Computed values

Within r2SCAN, SrSnN2O8 in C2/m is found to have a volume of 11.7 Å³ per atom. Within r2SCAN, InGeGaTe3 in I4mm (+1% biaxial strain in the (100) plane) is found to have a volume of 28.5 Å³ per atom. Within PBEsol, Zr4AuCu in Cmmm, no. 65 is found to have a volume of 19.7 Å³ per atom. Within AM05, AuAs3O8 in C2/m, no. 12 (remark: doubtful: it relaxed to a cell whose proportions differ from the given one's by over 8%) is found to have a volume of 14.1 Å³ per atom.